Crystal  Space group  Functional  Result
ZrAuZn3 intermetallic  P21/m  DFT-r2SCAN  permittivity at 633 nm (ε1) -1.9; permittivity at 633 nm (ε2) 17
Bi3AuSe2  P-3m1  r2SCAN+rVV10  interband ε2 (3 eV) 13; interband ε2 (5 eV) 3.7
La3YO6 (lanthanum yttrium oxide)  Ia-3  DFT-r2SCAN  bulk over shear modulus 2.67; longitudinal sound speed 5.68 km/s; transverse sound speed 2.84 km/s; mean sound speed 3.18 km/s; Debye temperature 365 K; minimum lattice thermal conductivity 0.94 W/(m K)
Zr3NiGa3 intermetallic  C2/m  DFT-r2SCAN  nearest neighbours (Ni–Ga) 2.35 Å; nearest neighbours (Ga–Ga) 2.51 Å; nearest neighbours (Zr–Ga) 2.77 Å